film of Sb₂Te (0001) on palladium (111)
functional: r2SCAN+rVV10
W_sep: 2.21 J/m²
minimum atom–atom distance between film and substrate: 2.48 Å
contact potential difference Φ(Sb₂Te) − Φ(Pd): -1.25 eV

film of InGaSb₂ (100) [zincblende (110)] on silver indium sulfide (101)
functional: r2SCAN+rVV10
W_sep: 0.75 J/m²
minimum atom–atom distance between film and substrate: 2.55 Å
interface dipole: -0.85 eV

C2/m CoGe(100) on P-31m SrSb2O6(10-11)
functional: r2SCAN+rVV10
remark: this method failed a lab check: work of separation
W_sep: 1.51 J/m²

film of nickel carbide (11-23) on iron diarsenide (010)
functional: r2SCAN+rVV10
remark: this method failed a lab check: work of separation
W_sep: 2.45 J/m²

Ag(001) on V-ended VB2(0001) (aluminium diboride structure)
functional: r2SCAN+rVV10
W_sep: 3.03 J/m²
metal–substrate work of adhesion W_a (not exceeding 2σ_metal): 2.59 J/m²
contact angle: 0 °
vertical distance across the interface: 2.24 Å

film of cubic hafnium oxide (111) on potassium oxide (111)
functional: r2SCAN+rVV10
W_sep: 0.26 J/m²
minimum atom–atom distance between film and substrate: 2.90 Å
interface dipole: 1.05 eV

film of aluminum arsenide (110) on magnesium germanium phosphide (101)
functional: r2SCAN+rVV10
W_sep: 0.92 J/m²
minimum atom–atom distance between film and substrate: 2.36 Å
interface dipole: 0.56 eV

film of vanadium aluminum carbide (0001) on iron trigallide (111)
functional: r2SCAN+rVV10
remark: this method failed a lab check: work of separation
W_sep: 3.96 J/m²